Simulation summary

[rev-vdW-DF2] bilayer of α-In2Se3 (fourfold side up) on α-In2Se3 (fourfold side down) in AbBcA CaBbC stacking, stacking order: bottom → top, anions: uppercase (remark: not checked against measurements; sensitive to the choice of valence shells): energy relative to AbBcA BcAaB stacking = 20.21 meV per unit cell, perpendicular distance between facing atomic planes of neighbouring layers = 3.005 Å